{"formula": "cubic Ra2YPO6", "sg": "Fm-3m", "xc": "HSE06 hybrid DFT", "remark": "doubtful", "m_h* (harmonic average over directions) [m_0]": 2.326}
{"formula": "orthorhombic ordered Sn0.5Si0.5PbO4", "sg": "Immm", "xc": "r2SCAN meta-GGA", "m_h* (harmonic average over directions) [m_0]": 1.620}
{"formula": "monoclinic CuAgB2O4", "sg": "C2", "xc": "vdW-DF3-opt2", "m_h* (harmonic average over directions) [m_0]": 2.292}
{"formula": "tetragonal GaAl4N2P3", "sg": "I-4m2", "xc": "HISS+SOC", "remark": "doubtful", "m_h* (harmonic average over directions) [m_0]": 0.426}
{"formula": "rhombohedral ScCd3AlO6", "sg": "R3m", "xc": "r2SCAN meta-GGA", "m_h* (harmonic average over directions) [m_0]": 3.602}
{"formula": "BeZnHgTe3", "sg": "Cc", "xc": "DFT (PBEsol)", "m_h* (harmonic average over directions) [m_0]": 0.219, "Hill-averaged shear modulus G_H [GPa]": 24.17, "Young's modulus E in the Hill approximation [GPa]": 62.47, "Poisson's ratio ν_H in the Hill approximation": 0.292, "longitudinal wave velocity of the polycrystalline aggregate [km/s]": 3.529}
{"formula": "K3NaH2O2Cl2", "sg": "Pm", "xc": "r2SCAN meta-GGA", "remark": "doubtful", "m_h* (harmonic average over directions) [m_0]": 3.543}
{"formula": "CsRbTe", "sg": "P4/nmm", "xc": "r2SCAN meta-GGA", "remark": "doubtful", "m_h* (harmonic average over directions) [m_0]": 2.778}
{"formula": "tetragonal Na2Mg2SbBi", "sg": "P4mm", "xc": "optPBE-vdW", "m_h* (harmonic average over directions) [m_0]": 0.360}
{"formula": "cubic LiZrPtIn", "sg": "F-43m", "xc": "WC", "m_h* (harmonic average over directions) [m_0]": 0.739}
{"formula": "monoclinic Mg2TaN3", "sg": "C2/m", "xc": "DFT (PBEsol)", "m_h* (harmonic average over directions) [m_0]": 0.503, "Hill-averaged shear modulus G_H [GPa]": 142.8, "Young's modulus E in the Hill approximation [GPa]": 343.9, "Poisson's ratio ν_H in the Hill approximation": 0.204, "longitudinal wave velocity of the polycrystalline aggregate [km/s]": 7.270, "polycrystalline transverse sound velocity [km/s]": 4.431}
{"formula": "monoclinic Sr2ScNbO6", "sg": "C2/m", "xc": "BEEF-vdW", "remark": "doubtful", "m_h* (harmonic average over directions) [m_0]": 2.247}
{"formula": "Cs2Al2SeS3", "sg": "Pm", "xc": "r²SCAN+D4", "remark": "doubtful", "m_h* (harmonic average over directions) [m_0]": 3.186}
{"formula": "tetragonal LiZnPO4 (lithium zinc orthophosphate)", "sg": "I-4", "xc": "DFT (PBEsol)", "m_h* (harmonic average over directions) [m_0]": 2.712, "Hill-averaged shear modulus G_H [GPa]": 28.08, "Young's modulus E in the Hill approximation [GPa]": 73.85, "elastic constant C11 [GPa]": 93.48, "elastic constant C12 [GPa]": 41.88}
{"formula": "monoclinic MgCdZnTe2Se", "sg": "C2", "xc": "HSE06 hybrid DFT", "m_h* (harmonic average over directions) [m_0]": 0.325, "Hill-averaged shear modulus G_H [GPa]": 17.26, "Young's modulus E in the Hill approximation [GPa]": 45.82, "maximum phonon frequency at Γ (simulation cell) [cm-1]": 290.0, "enthalpy of mixing ΔH_mix from the Imm2 end members MgCdZnSe3 and MgCdZnTe3 [meV/atom]": 17.48, "Poisson's ratio ν_H in the Hill approximation": 0.328}
{"formula": "cubic MgTiIrGa", "sg": "F-43m", "xc": "DFT (PBEsol)", "m_h* (harmonic average over directions) [m_0]": 0.706, "Hill-averaged shear modulus G_H [GPa]": 61.04, "Young's modulus E in the Hill approximation [GPa]": 162.7, "elastic constant C11 [GPa]": 191.3, "elastic constant C12 [GPa]": 146.8}
{"formula": "monoclinic ordered Sn0.4Ge0.6Se0.4Te0.2S0.4", "sg": "Cm", "xc": "DFT (PBEsol)", "m_h* (harmonic average over directions) [m_0]": 0.173, "maximum phonon frequency at Γ (simulation cell) [cm-1]": 216.8}
{"formula": "monoclinic K2CaCl4", "sg": "C2/m", "xc": "r²SCAN+D3(BJ)", "m_h* (harmonic average over directions) [m_0]": 1.616}
{"formula": "tetragonal HgInAlTe4", "sg": "I-4", "xc": "mTASK", "m_h* (harmonic average over directions) [m_0]": 0.295}
{"formula": "triclinic ordered W0.5Mo0.5SeS", "sg": "P1", "xc": "DFT-LDA", "m_h* (harmonic average over directions) [m_0]": 0.845}
{"formula": "monoclinic ordered CuGa2AsSe0.5S1.5", "sg": "C2", "xc": "r2SCAN meta-GGA", "m_h* (harmonic average over directions) [m_0]": 0.229, "maximum phonon frequency at Γ (simulation cell) [cm-1]": 339.1, "enthalpy of mixing ΔH_mix from the I-4m2 end members CuGa2AsSe2 and CuGa2AsS2 [meV/atom]": 0.749}
{"formula": "orthorhombic CsNa2H3", "sg": "Immm", "xc": "r2SCAN meta-GGA", "m_h* (harmonic average over directions) [m_0]": 1.104}
{"formula": "rhombohedral LuOH", "sg": "R-3m", "xc": "DFT-LDA", "m_h* (harmonic average over directions) [m_0]": 0.736}
{"formula": "tetragonal Cs4InF5", "sg": "I4", "xc": "r²SCAN-L", "m_h* (harmonic average over directions) [m_0]": 2.642}